{"formula": "trigonal tungsten sulfide selenide", "sg": "P-3m1, No. 164", "case": "m/n superlattice, m = 2, n = 2", "xc": "PBE+D3(BJ)", "volume [Å³/atom]": 18.6}
{"formula": "NbSSe", "case": "sheet", "xc": "DFT (LDA)", "remark": "doubtful", "work function [eV]": 6.04}
{"formula": "Co2Pt2CuNi", "sg": "Pmn21", "case": "2 + 2 superlattice", "xc": "EAM (force field)", "volume [Å³/atom]": 12.1}
{"formula": "Zn2SSe", "sg": "P-4m2", "xc": "DFT-PBE", "electron effective mass [m_e]": 0.14}
{"formula": "zirconium disulphide", "case": "2D form, bilayer, one layer rotated by 180°, S over deeper-lying S", "xc": "HSEsol", "ionization potential [eV]": 6.93}
{"formula": "TiSnS4", "sg": "P3m1", "xc": "PBE0", "calculated band gap [eV]": 1.89}
{"formula": "AsSbSe2Te", "case": "2D form", "xc": "DFT (LDA)", "remark": "doubtful", "ionization potential [eV]": 5.47}
{"formula": "Ce2TeI2", "case": "2D form, bilayer, 0° twist, I atop Ce", "xc": "PBE+D3(BJ)", "magnetic moment [μB/atom]": 0.47}
{"formula": "trigonal BaSrPt2As2", "sg": "P-3m1, No. 164", "xc": "DFT-PBEsol", "calculated band gap [eV]": 0.00}
{"formula": "tungsten(IV) sulfide", "case": "2D form", "xc": "PBE+D3(BJ)", "electron affinity [eV]": 3.72}
{"formula": "orthorhombic YNiIr", "sg": "Imma, No. 74", "case": "m/n superlattice, m = 1, n = 1", "xc": "DFT-PBEsol", "formation energy [eV/atom]": -0.66}
{"formula": "trigonal Mn2Cd2AsPI2", "sg": "P3m1, No. 156", "case": "m/n superlattice, m = 2, n = 2", "xc": "DFT-PBEsol", "remark": "doubtful: differences from other cells or methods may come from unequal k-meshes, smearings or other settings", "magnetic moment [μB/atom]": 1.05}
{"formula": "TaS2", "case": "sheet, two layers, turned 180°, S over Ta", "xc": "PBE+D3(BJ)", "lattice constant a [Å]": 3.306, "mean distance to the nearest neighbour [Å]": 2.469, "height between the outermost atoms [Å]": 9.167, "spacing of the two layers' centres [Å]": 6.029}
{"formula": "MgZnCd2O4", "sg": "P-4m2", "case": "1 + 1 superlattice", "xc": "SevenNet-0 (machine-learned potential)", "volume [Å³/atom]": 14.6}
{"formula": "hexagonal RuOs", "sg": "P-6m2, No. 187", "case": "m/n superlattice, m = 1, n = 1", "xc": "PET-OMat-S (machine-learned potential)", "volume [Å³/atom]": 14.0}
{"formula": "Ge2Sb2S5", "case": "sheet, two layers, turned 180°, S over a deeper S", "xc": "rev-vdW-DF2", "electron affinity [eV]": 5.08}